According to HSE06, Al on B's site next to B on N's site in h-BN (P63/mmc) (at the measured lattice, charge -1, spin 1/2, about Cs symmetry, nucleus: B with 2 N at 1.46 Å and 1 B at 1.62 Å, 1.62 Å from the atom with the most spin, mean of 2 alike) (remark: in a test radical the isotropic part was over 25% off the all-electron value) has a boron-11 hyperfine tensor eigenvalue closest to zero of -9.66 MHz, a ¹¹B principal hyperfine component A$_2$ (intermediate in magnitude) of -21.5 MHz, a boron-11 HFC principal value (largest in magnitude) of -24.1 MHz and a core spin-polarisation contribution to the ¹¹B Fermi contact term of -2.20 MHz.